triclinic AlZnCu4 (P-1) / DFT-PBEsol (remark: doubtful: it relaxed to a cell whose proportions differ from the given one's by over 8%) / N(E) within ~0.2 eV of EF 0.266 states/eV per atom
tetragonal Ga2PdCo2IrMn2 (P-4m2), P = 2 GPa / TASK / N(E) within ~0.2 eV of EF 0.406 states/eV per atom / spin polarisation in the vicinity of the Fermi level -20.74 % / highest spin moment of any atom 3.795 Bohr magnetons
V5Pd (P4/mmm) / r²SCAN+rVV10 / N(E) within ~0.2 eV of EF 1.020 states/eV per atom
tetragonal W7Ta (P4/mmm) / DFT-r2SCAN / N(E) within ~0.2 eV of EF 0.326 states/eV per atom
orthorhombic Ru3Nb2Ti3 (Cmmm), +1.5% [010]/[100] shear strain / v2-sregTM / N(E) within ~0.2 eV of EF 0.732 states/eV per atom
InNbS3 (P21/m), on the lattice of AuNbS3 / DFT (LDA) / N(E) within ~0.2 eV of EF 0.319 states/eV per atom
orthorhombic SnPbSe3 (Amm2) / SCAN (remark: doubtful: the cells may differ in a second way, such as a distortion that only some of them made, so their differences needn't come from the stated change) / N(E) within ~0.2 eV of EF 0.179 states/eV per atom
monoclinic InBa2SbP (P2_1/m), P = 2 GPa / HSE03 / N(E) within ~0.2 eV of EF 0.414 states/eV per atom